First-principles data

Within PBEsol on r2SCAN geometries, a recoiling O atom in InGaZnO4 (layered, Ga/Zn-ordered structure, axes b < a < c, bonded to 2 Ga and 2 Zn, 182-atom cell at 0 K, kicked about 3° off [-100], 58° from pointing at a bonded neighbour, on a line that passes 0.5 Å from the Ga atom 3.9 Å ahead, one trajectory after a recoil of 24.8 eV) (remark: not checked against measurements) is found to have a stored energy E_stored of the displacement damage after structural relaxation of 4.76 eV.

Within RPBE on r2SCAN geometries, the B primary knock-on atom (PKA) in BN [F-43m, no. 216] (184-atom simulation box at 0 K, one trajectory at recoil energy 27.1 eV, 4 bonded N neighbours, knock-on direction tilted approx. 3° from [110] and 38° from the direction towards one of them, B atom 2.5 Å forward along the recoil axis and 0.1 Å off it) (remark: not checked against measurements) is found to have a stored energy E_stored of the displacement damage after structural relaxation of 14.09 eV.

The F primary knock-on atom (PKA) in AlF3 (α-AlF3, CN = 2 (Al), 176 atoms, 0 K, knock-on ~3° off a bond direction, heading into the bonded neighbour, 3° from the closest bond, θ_c = 124°, miss distance 0.1 Å to the Al atom 1.8 Å in front, one MD run with 56.3 eV PKA energy) was studied in PBEsol on r2SCAN geometries (remark: not checked against measurements), where its stored energy E_stored of the displacement damage after structural relaxation equals 5.26 eV.

The Sb primary knock-on atom (PKA) in Sb2Te3 (tetradymite, CN = 6 (Te), 140-atom cell, T = 0 K, r2SCAN+rVV10 cell parameters, knock-on direction ≈3° off [000-1] and 49° off the line to a bonded neighbour, straight path missing the Sb atom 4.0 Å ahead by 2.3 Å) was studied in r2SCAN molecular dynamics (remark: not checked against measurements), where its stored energy of the relaxed damage for a recoil energy of 5.76 eV equals 2.77 eV and its stored energy of the relaxed damage for a recoil energy of 6.91 eV equals 2.76 eV.

Within RPBE on r2SCAN geometries, the C primary knock-on atom (PKA) in SiC [P63mc, no. 186] (4H structure, 0 K, supercell of 192 atoms, struck atom 4-fold coordinated by Si on one of the symmetry-distinct sites, initial kinetic energy 97.2 eV, directed ≈3° from [0001] and 68° from the line to a bonded atom, aimed 0.2 Å wide of the Si atom 3.1 Å down the path, one simulation) (remark: not checked against measurements) is found to have a stored energy E_stored of the displacement damage after structural relaxation of 16.75 eV.

The Al primary knock-on atom (PKA) in AlSb [F-43m, no. 216] (15.7 eV PKA bonded to 4 Sb, 144-atom supercell, 0 K, recoil along [1 1 0.17], 28° from the direction to a bonded neighbor, impact parameter 0.5 Å relative to the Al atom 4.3 Å ahead, single trajectory) was studied in HSE06 on r2SCAN geometries (remark: not checked against measurements), where its stored energy E_stored of the displacement damage after structural relaxation equals 2.66 eV.

The N primary knock-on atom (PKA) in GaN [P63mc, no. 186] (wurtzite phase, primary knock-on atom with 4 Ga nearest neighbors, 192-atom simulation cell, T = 0 K, initial velocity toward one of them ~3° off the bond, 3° from the vector to a nearest neighbor and 71° from the c-axis, aimed 0.1 Å wide of the Ga atom 1.9 Å ahead, one 29.7 eV recoil event) was studied in PBEsol on r2SCAN geometries (remark: not checked against measurements), where its stored energy E_stored of the displacement damage after structural relaxation equals 7.39 eV.

Within r2SCAN, the Ga primary knock-on atom (PKA) in GaSb [F-43m, no. 216] (7.57 eV PKA bonded to 4 Sb, 144-atom supercell, 0 K, recoil along [-1 1 0.2], 43° from the direction to a bonded neighbor, impact parameter 0.6 Å relative to the Ga atom 4.3 Å ahead, single trajectory) (remark: not checked against measurements) is found to have a stored energy E_stored of the displacement damage after structural relaxation of 4.07 eV.

Within PBEsol on r2SCAN geometries, the Ga primary knock-on atom (PKA) in InGaAs2 (CuAu-ordered zinc blende, 4 As nearest neighbours, 144-atom supercell at 0 K, recoil along [0.79 -1 -0.08], 30° from the nearest bond direction, impact parameter 0.6 Å to the Ga atom 4.1 Å ahead, single trajectory, 13.1 eV recoil energy) (remark: not checked against measurements) is found to have a stored energy E_stored of the displacement damage after structural relaxation of 3.92 eV.

Within r2SCAN, the S primary knock-on atom (PKA) in MoS2 (2H polytype, bonded to 3 Mo, 150-atom supercell at 0 K, r2SCAN+rVV10 lattice, recoil along [0.7 0.3 -1 0.48], 31° off a bond direction, passing 0.8 Å from the S atom 4.4 Å ahead, single trajectory at 51.4 eV recoil) (remark: not checked against measurements) is found to have a stored energy E_stored of the displacement damage after structural relaxation of 6.17 eV.

The S primary knock-on atom (PKA) in WS2 (2H stacking, CN = 3 (W), N = 150 atoms, T = 0 K, lattice from r2SCAN+rVV10, recoil tilted ~3° from [000-1], 128° from the vector to a bonded atom, impact parameter b = 0.2 Å for the W 4.7 Å downrange, E_PKA = 9.09 eV, single run) was studied in RPBE on r2SCAN geometries (remark: not checked against measurements), where its stored energy E_stored of the displacement damage after structural relaxation equals 6.21 eV.

A recoiling Si atom in Si2N2O (sinoite structure, axes c < b < a, bonded to 3 N and 1 O, 200-atom cell at 0 K, kicked along [-1 -0.34 0.94], 36° from pointing at a bonded neighbour, on a line that passes 0.9 Å from the N atom 3.8 Å ahead) was studied in r2SCAN molecular dynamics (remark: not checked against measurements), where its stored energy of the relaxed damage for a recoil energy of 35.7 eV equals 16.16 eV.

The O primary knock-on atom (PKA) in HfO2 (monoclinic baddeleyite, a < b < c, β = 99°, PKA coordinated by 3 Hf, 192-atom supercell at 0 K, recoil direction about 3° from [001] and 69° from the direction to a bonded neighbor, impact parameter 1.0 Å to the O atom 2.6 Å ahead, single trajectory at a PKA energy of 24.8 eV) was studied in r2SCAN (remark: not checked against measurements), where its stored energy E_stored of the displacement damage after structural relaxation equals 5.08 eV.

Within HSE06 on r2SCAN geometries, the Al primary knock-on atom (PKA) in AlAs [F-43m, no. 216] (10.9 eV PKA bonded to 4 As, 144-atom supercell, 0 K, recoil along [-1 1 0.2], 43° from the direction to a bonded neighbor, impact parameter 0.6 Å relative to the Al atom 4.0 Å ahead, single trajectory) (remark: not checked against measurements) is found to have a stored energy E_stored of the displacement damage after structural relaxation of 5.48 eV.

Within r2SCAN, the W primary knock-on atom (PKA) in WSe2 (2H polytype, bonded to 6 Se, 150-atom supercell at 0 K, r2SCAN+rVV10 lattice, recoil along [-1 0.52 0.48 0.11], 36° off a bond direction, passing 0.9 Å from the W atom 3.2 Å ahead, single trajectory at 51.4 eV recoil) (remark: not checked against measurements) is found to have a stored energy E_stored of the displacement damage after structural relaxation of 6.86 eV.